* CdHg4Te5 in I-4m2: SevenNet-l3i5 (machine-learned potential) min. optical phonon freq. at Γ (imag. as negative) 19.50 cm⁻¹
* monoclinic Hf3VO8 in Cm, No. 8: DFT (LDA) maximum local spin moment 0.695 μ_B
* hexagonal SbIn2As3 in P-6m2, No. 187, neutral Sb antisite on the As site (Sb_As) (next to 3 In and 3 Sb), 24-atom supercell, elemental reference states: WC (remark: doubtful: it includes the strain energy of another functional's geometry) E_form 0.3 eV
* trigonal HfNbN2 in P3m1, No. 156, substitutional Ta on the Hf site (Ta_Hf), 1 of 9 replaced: DFT-PBEsol density of states N(E) averaged over approximately E_F ± 0.4 eV 0.330 states/eV per atom
* rhombohedral Hg2PBr(11-20) slab in R3m, No. 160, 4.3 Å thick layer: DFT-PBEsol theoretical minimum vertical band gap 2.269 eV
* Al5As4Sb in I-4m2: DFT-PBEsol (remark: without LO-TO splitting) ω_max(Γ) 373 cm⁻¹
* Na2Zn2S3 in P21/c, (010) surface, 7.1 Å film: PET-OMAD-S (machine-learned potential) surface energy σ 0.4 J m⁻²
* rhombohedral YScIn2N4 in R-3m, No. 166: DFT-PBEsol second-order elastic constant C13 98.51 GPa, second-order elastic constant C33 327.9 GPa, second-order elastic constant C44 76.83 GPa, ν_VRH 0.276, polycrystalline longitudinal elastic wave velocity v_l 6.731 km/s, aggregate shear-wave velocity V_S 3.744 km/s
* rhombohedral Ga4LuIn3O12 in R3, No. 146: SevenNet-l3i5 (machine-learned potential) ΔH_f -1.9 eV per atom
* Cd2SSe in R3m, (11-20) surface, 8.6 Å film: DFT (LDA) (remark: doubtful: it includes the strain energy of another functional's geometry) surface energy σ 0.4 J m⁻²
* ε-indium monoselenide in P-6m2, No. 187: optB88-vdW average volume per atom 31 Å^3/atom
* tetragonal Mg3ZnS4 in P4/mmm, No. 123: RPBE theoretical VBM–CBM gap 1.4 eV
* W2MoS4Se2, nanosheet: revTPSS (remark: doubtful) ionization energy 5.9 eV
* TiTaC2 in P4/mmm, (110) surface, 8.8 Å film: optB88-vdW density of states N(E) averaged over approximately E_F ± 0.2 eV 0.257 states/eV per atom
* rhombohedral InGaO3 in R3c, No. 161, neutral In monovacancy (V_In), 40-atom host supercell: DFT-PBEsol total spin magnetic moment of the cell 2.998 μ_B, maximum local spin moment 0.385 μ_B
* monoclinic HfZrP2Cl2 in Pm, No. 6, nanosheet, 1-layer-thick film: PBE+D3(BJ) (remark: doubtful) ionization energy 6.6 eV